Computed values

[r²SCAN] orthorhombic ordered TiSe0.5S0.5 (Imm2, No. 44): length of lattice vector a = 3.344 Å, lattice constant b = 6.611 Å, lattice parameter c = 5.795 Å
[GGA-PBE] monoclinic Sr2MgB2S6 (C2/m, No. 12), point defect P_S (3-fold site), 1 out of 18 (remark: doubtful: it includes the strain energy of another functional's geometry): substitutional energy = 2.15 eV
[GGA-PBE] orthorhombic TiNbAl6 (Cmmm, No. 65), point defect Nb_Ti[0], calculated in a cell of 48 atoms: DOS near E_F (about ±0.4 eV) = 0.310 states/eV per atom
[LAK] tetragonal Ba2SnTiO6 (P4mm, No. 99) (remark: doubtful: it includes the strain energy of another functional's geometry): formation energy per atom = -2.98 eV per atom
[r²SCAN] monoclinic ordered CdS0.2Te0.8 (Cm, No. 8), point defect Bi_Te (site 1 of 4), 1 out of 12: length of lattice vector a = 7.850 Å, lattice constant b = 4.537 Å, lattice parameter c = 18.89 Å, avg. dopant–NN distance (4 neighbors) = 2.844 Å, ΔV/V (per-atom volumes) = 0.443 %
[r²SCAN] ScInN2 (P2/m), neutral In vacancy (site 2 of 2), 24-atom cell, from the pure elements: ΔE_f = 5.46 eV
[PET-OMat-S (machine-learned potential)] CdCrSe2 (R3m): arithmetic mean of the Voigt and Reuss shear moduli = 6.92 GPa, modulus of elasticity (Hill average) = 19.80 GPa, elastic modulus C11 = 64.77 GPa, elastic modulus C12 = 43.95 GPa, elastic modulus C13 = 37.68 GPa, elastic modulus C33 = 65.15 GPa
[r2SCAN+rVV10] orthorhombic Ni2CuSn(100) surface (Ama2, No. 40), thickness t = 8.5 Å: WF = 4.81 eV
[GGA-PBE] monoclinic ordered In0.5Al0.5P0.5As0.5(010) surface (Pm, No. 6), thickness t = 14.3 Å: calculated minimum vertical band gap = 1.326 eV
[GGA-PBEsol] orthorhombic ordered Hf0.75Ti0.25Si0.5Ge0.5 (Fmmm, No. 69): formation energy per atom = -0.52 eV per atom
[GGA-PBEsol] monoclinic CsRbPbSnCl6 (P2/m, No. 10) (remark: doubtful: the cell and its end members may not have kept one structure): Cs2PbSnCl6–Rb2PbSnCl6 mixing energy (P4/m endmembers as reference) = 1.437 meV/atom
[WC] monoclinic MgSn3O4 (P21/m, No. 11): formation energy per atom = -1.61 eV per atom